According to GFN1-xTB (tight binding), TaWMo₂Se₈ [P6̄m2, #187] (biaxial ε∥ = -1.5%, (0001) plane) (remark: doubtful: it relaxed to a cell whose proportions differ from the given one's by over 8%) has a V/N of 18.8 Å^3/atom.

At the MS-B86bl level, Au4Cu3Hg [I4/mmm] shows a V/N of 15.5 Å^3/atom.

According to GGA-PBEsol, La₂C₂P₄ClF [Pm, #6] has a V/N of 20.8 Å^3/atom.

According to LDA, Ba2SrMgS4 [P2/m] has a V/N of 26.2 Å^3/atom.

According to EAM (force field), TaTiCo₂ [P4/mmm, #123] (ε_[001] = -4.5%, uniaxial) has a V/N of 14.1 Å^3/atom.

At the r²SCAN level, Ca₂N₂S [C2/c, #15] (under 8 GPa) shows a V/N of 15.6 Å^3/atom.

At the PET-OMat-S (machine-learned potential) level, Nb₅Cd₂ [I4/mmm, #139] shows a V/N of 19.4 Å^3/atom.

According to PET-MAD-S 1.6+D3(BJ) (machine-learned potential), AlSeCl [Pmmn, #59] (under 1 GPa) has a V/N of 20.8 Å^3/atom.